{"compound": "HfTi2Ni3Sn3", "space_group": "Imm2", "method": "SevenNet-0 (machine-learned potential)", "V/N [A^3/atom]": 18}
{"compound": "WTi3O8", "space_group": "Cmmm, No. 65", "system": "Ta-for-Ti substitution (site 1 of 2), 1 in every 6 substituted", "method": "DFT-PBE", "electronic density of states near the Fermi level (within about 0.4 eV) [states/eV per atom]": 0.513}
{"compound": "(10-10)-oriented AuCuSn2 surface", "space_group": "P-3m1, No. 164", "system": "3.7-Å-thick slab", "method": "DFT-PBEsol", "remark": "doubtful", "electronic density of states near the Fermi level (within about 0.2 eV) [states/eV per atom]": 0.544}
{"compound": "B2 MgSc", "method": "DFT (LDA)", "V/N [A^3/atom]": 22}
{"compound": "W2Mo2S7Te", "space_group": "P3m1, No. 156", "system": "N-for-S substitution (site 1 of 7), 1 in every 21 substituted", "method": "r²SCAN+D3(BJ)", "substitutional energy [eV]": 2.1}
{"compound": "FeSi-type RhGe", "system": "neutral Ge-site vacancy, 32-site supercell", "method": "rev-vdW-DF2", "electronic density of states near the Fermi level (within about 0.4 eV) [states/eV per atom]": 0.517}
{"compound": "(100)-oriented CsO3Cl surface", "space_group": "Pmn21, No. 31", "system": "13.1-Å-thick slab", "method": "PW91", "electron affinity χ [eV]": 0.7}
{"compound": "MgCdZn2S4", "space_group": "P3m1, No. 156", "method": "DFT-PBE", "directional harmonic mean hole mass ⟨1/m_h*⟩⁻¹ [m_0]": 0.533, "Hill shear modulus [GPa]": 23.58, "Young's modulus (Voigt–Reuss–Hill average) [GPa]": 62.64, "C11 [GPa]": 92.53, "C12 [GPa]": 46.55}
{"compound": "(100)-oriented alpha-Nb2C surface", "space_group": "Pnma, No. 62", "system": "10.9-Å-thick slab", "method": "DFT-PBE", "remark": "doubtful: it includes the strain energy of another functional's geometry", "surface formation energy [J/m^2]": 3.1}
{"compound": "CuAl4", "space_group": "Immm", "system": "(001) surface, 7.0 Å film", "method": "DFT-PBEsol", "surface formation energy [J/m^2]": 1.0}
{"compound": "SiC", "space_group": "R-3m", "system": "(11-20) surface, 7.7 Å film", "method": "DFT (LDA)", "workfunction [eV]": 5.0, "observed": "SiC (hexagonal (listed as wurtzite), P63mc): work function = 4.4 eV"}
{"compound": "WSiC2", "space_group": "R3m", "system": "(11-20) surface, 7.8 Å film", "method": "DFT-PBE", "surface formation energy [J/m^2]": 1.9}
{"compound": "PtSeTe", "space_group": "P3m1", "system": "In substituting for Pt, 1 in 9", "method": "DFT-PBE", "electronic density of states near the Fermi level (within about 0.4 eV) [states/eV per atom]": 0.285}
{"compound": "NbWMoSi6", "space_group": "Fmm2", "method": "PET-OMAD-S (machine-learned potential)", "bulk elastic modulus [GPa]": 191}
{"compound": "InGaSSe", "system": "Te substituting for Se in a sheet, 1 in 9", "method": "DFT-PBE", "remark": "doubtful", "ionization energy [eV]": 5.9}
{"compound": "2H-SnS2", "space_group": "P-3m1", "system": "under +1% of biaxial strain in the (0001) plane", "method": "HSE06@PBE", "calculated maximum gap around the Fermi energy [eV]": 2.051, "calculated E_LUMO − E_HOMO [eV]": 2.051, "observed": "unstrained SnS2 (hexagonal, P-3m1): band gap = 2.3 eV"}
{"compound": "TaWS3Se", "space_group": "P3m1, No. 156", "system": "Sb-for-Se substitution, 1 in every 4 substituted", "method": "r²SCAN+rVV10", "electronic density of states near the Fermi level (within about 0.4 eV) [states/eV per atom]": 0.526}
{"compound": "YCI", "system": "Br-for-I substitution in a sheet, 1 in every 8 substituted", "method": "MACE-MPA-0 (machine-learned potential)", "substitutional energy [eV]": -0.7}
{"compound": "Na2ClBr", "space_group": "R-3m", "system": "(11-20) surface, 4.0 Å film", "method": "DFT (r2SCAN)", "electron affinity χ [eV]": 1.7}
{"compound": "(110)-oriented ordered TaGa0.5Al0.5 surface", "space_group": "Pmmm, No. 47", "system": "7.0-Å-thick slab", "method": "DFT-PBEsol", "average nearest-neighbour interatomic distance [Å]": 2.751, "geometric slab thickness excluding atomic radii [Å]": 5.052, "smallest interatomic separation [Å]": 2.706}
{"compound": "ZnIn3Al6", "space_group": "P1, No. 1", "method": "DFT-PBE", "V/N [A^3/atom]": 21}
{"compound": "(110)-oriented ordered PbSe0.2Te0.8 surface", "space_group": "I4/mmm, No. 139", "system": "12.8-Å-thick slab", "method": "DFT-PBE", "ionization energy [eV]": 4.5}
{"compound": "(11-20)-oriented InGaAlAs3 surface", "space_group": "P3m1, No. 156", "system": "6.2-Å-thick slab", "method": "PBE+D3(BJ)", "ionization energy [eV]": 5.1}
{"compound": "Y2Tl5In", "space_group": "I4/mmm, No. 139", "system": "neutral Tl-site vacancy (next to 2 In, 6 Tl and 4 Y), pure-element reservoirs, 32-atom supercell", "method": "DFT (r2SCAN)", "defect formation enthalpy ΔH_f [eV]": 0.5}
{"compound": "HfTi2N3", "space_group": "R32", "method": "MS2", "remark": "doubtful: it includes the strain energy of another functional's geometry", "E_form [eV per atom]": -1.5}
{"compound": "Ga2CO", "space_group": "P3m1", "system": "(11-20) surface, 5.0 Å film", "method": "DFT (r2SCAN)", "remark": "doubtful", "electronic density of states near the Fermi level (within about 0.2 eV) [states/eV per atom]": 0.103}
{"compound": "(010)-oriented Ge2N2O surface", "space_group": "Cmc21, No. 36", "system": "11.7-Å-thick slab", "method": "DFT-PBE", "surface formation energy [J/m^2]": 1.5}
{"compound": "In2GaAlP4", "space_group": "Pmm2, No. 25", "system": "neutral P-site vacancy (next to 2 Ga and 2 In), 32-site supercell", "method": "DFT-PBEsol", "remark": "doubtful: the moment doesn't fit the electron count, so bands are partly filled on this k-mesh", "calculated maximum gap around the Fermi energy [eV]": 0.879, "calculated E_LUMO − E_HOMO [eV]": 0.000, "observed": "undoped Al0.25Ga0.25In0.5P (alloy, F-43m): band gap = 2.25 eV (disordered alloy, at direct-indirect crossover composition)"}
{"compound": "ordered Ta0.5Nb0.5N", "space_group": "Pmm2, No. 25", "method": "WC", "electronic density of states near the Fermi level (within about 0.4 eV) [states/eV per atom]": 0.093}
{"compound": "(11-20)-oriented CaBe2CS surface", "space_group": "P3m1, No. 156", "system": "3.4-Å-thick slab", "method": "WC", "remark": "doubtful: it includes the strain energy of another functional's geometry", "surface formation energy [J/m^2]": 0.9}
{"compound": "(10-10)-oriented Cu2InAlO4 surface", "space_group": "P-3m1, No. 164", "system": "13.3-Å-thick slab", "method": "r²SCAN+rVV10", "electron affinity χ [eV]": 4.3}
{"compound": "In2GaAlSb4", "space_group": "Pmm2, No. 25", "method": "DFT-PBEsol", "cell length a [Å]": 4.468, "cell length b [Å]": 8.938, "c [Å]": 6.336}